compound	symmetry	case	method	remark	defect formation enthalpy ΔHf [eV]
Sc2ZrAl5	I4/mmm, No. 139	neutral Zr-on-Sc antisite, 32-atom cell, from the pure elements	r2SCAN+SOC	doubtful: it includes the strain energy of another functional's geometry	0.0
SrInSn4	Immm	neutral Sr vacancy, 24-atom cell, from the pure elements	PET-OMAD-S (machine-learned potential)	-	2.7
In4Sb3Se	I-42m, No. 121	neutral vacancy on the Se sublattice, 32-atom cell, from the pure elements	HSE	doubtful: it includes the strain energy of another functional's geometry	1.0
In3Al3P2Sb4	P1	neutral Al-on-In antisite (next to 4 Sb), 24-atom cell, from the pure elements	DFT-LDA	doubtful: it includes the strain energy of another functional's geometry	-0.2